Simulation summary

GGA-PBEsol run on molybdenum(IV) sulfide, two-dimensional (2D) nanosheet finished: ionization energy = 5.94 eV
DFT-LDA run on CdHgAsI (space group R3m), (11-20) surface, 4.4 Å film finished: ionization energy = 5.77 eV
r²SCAN run on Ga3AlIn2N6 (space group P31m), (10-10) surface, 9.9 Å film finished: ionization energy = 5.57 eV
r²SCAN run on Mg2Zn4S3Te3 (space group Cm), (0 1 0) surface, 6.2 Å film finished: ionization energy = 6.06 eV
GGA-PBEsol run on ZrSn2S6, neutral Sn vacancy in a sheet, 27-atom cell (remark: doubtful) finished: ionization energy = 6.14 eV
GGA-PBEsol run on HfSnO4 (space group P21/c), (0 1 0) surface, 9.6 Å film finished: ionization energy = 7.88 eV
PBE+D3 run on Bi2Sb2STe5 (space group Pm), two-dimensional (2D) nanosheet, 3 layers (remark: doubtful) finished: ionization energy = 5.24 eV
GGA-PBE run on In2Sb2SeTe5 (space group Cm), (0 1 0) surface, 6.4 Å film finished: ionization energy = 5.03 eV
DFT-LDA run on ScAlN2 (space group P4/mmm), (110) surface, 8.6 Å film finished: ionization energy = 3.94 eV
SCAN run on magnesia, (0 0 1) surface, 12.6 Å film finished: ionization energy = 5.50 eV; vs expt.: MgO (Fm-3m): ionisation energy = 9.1 eV (UPS)
WC run on hexagonal zinc telluride (space group P63mc), (10-10) surface, 7.5 Å film finished: ionization energy = 5.32 eV; vs expt.: ZnTe (F-43m): ionisation energy = 5.79 eV
r2SCAN+D3(BJ) run on antimony tritelluride (space group R-3m), two-dimensional (2D) nanosheet, 2 layers finished: ionization energy = 4.70 eV
HSE06@PBE run on Al2O3, (0001) film, about 13 Å thick, with In for the outermost Al finished: ionization energy = 5.75 eV
GGA-PBEsol run on Li4Cl3Br (space group C2/m), (0 1 0) surface, 5.5 Å film finished: ionization energy = 6.15 eV
RPBE+D3 run on Ag2BrI (space group R3m), (11-20) surface, 8.9 Å film finished: ionization energy = 5.76 eV
r2SCAN+D3(BJ) run on α-TiCl3 (space group R-3), sheet, 2 layers finished: ionization energy = 5.62 eV
GGA-PBEsol run on GaAl2Sb3 (space group P3m1), (11-20) surface, 4.3 Å film finished: ionization energy = 5.04 eV
GGA-PBEsol run on ScGaAlN3 (space group Imm2), (0 1 0) surface, 4.3 Å film finished: ionization energy = 4.47 eV
DFT-LDA run on rock-salt CsF (space group Fm-3m), (110) surface, 10.5 Å film finished: ionization energy = 5.47 eV
SCAN run on B1 yttrium mononitride, (1 1 0) surface, 10.3 Å film finished: ionization energy = 2.97 eV
PBE+D3(BJ) run on Ga2AlP3 (space group I-4m2), (1 0 0) surface, 3.9 Å film finished: ionization energy = 5.77 eV
HSE06@PBE run on CdGeI4 (space group Pm), two-dimensional (2D) nanosheet, 2 layers (remark: doubtful: the step to a band edge, which was taken from another method's bands, may not hold here) finished: ionization energy = 6.32 eV
GGA-PBE run on Ga2Al3As3Sb2 (space group R3m), (11-20) surface, 8.3 Å film finished: ionization energy = 4.94 eV
LAK run on α-quartz silicon dioxide, (0001) surface, 9.1 Å film finished: ionization energy = 8.76 eV; vs expt.: SiO2 (amorphous): ionisation energy = 9.4 eV
DFT-LDA run on antifluorite Na2Se (space group Fm-3m), (110) surface, 14.5 Å film finished: ionization energy = 4.81 eV
PBE+D3 run on Ca2SrPBi, slab cut parallel to the (110) plane, about 9 Å thick (on the ordered crystal's own axes) finished: ionization energy = 3.57 eV
HSE06@PBE run on MgZnSe2 (space group R3m), (11-20) surface, 8.2 Å film finished: ionization energy = 6.63 eV
GGA-PBEsol run on wurtzite lithium bromide (space group P63mc), (10-10) surface, 3.6 Å film finished: ionization energy = 7.22 eV
GGA-PBE run on wurtzite InN (space group P63mc), (11-20) surface, 5.3 Å film finished: ionization energy = 5.07 eV
HSE03 run on Ba3Cd2Sb4 (space group C2/m), (0 1 0) surface, 4.9 Å film finished: ionization energy = 3.48 eV
r²SCAN run on Ge3SSeTe (space group Cm), (010) surface, 8.0 Å film finished: ionization energy = 5.11 eV
r²SCAN run on table salt, slab cut parallel to the (001) plane, about 14 Å thick, with Li for the outermost Na finished: ionization energy = 7.51 eV